formula & system & functional & remark & percolation barrier for migration, referenced to the deepest site, charge +1 [eV] \\
\hline
H at an interstitial site in amorphous InGaZnO$_{4}$ formed by cooling at 270 K/ps & independent structural model 6 with 168 atoms & HISS & a learned potential made the glass; the activation energy is too high, to judge by measurements & 1.55 \\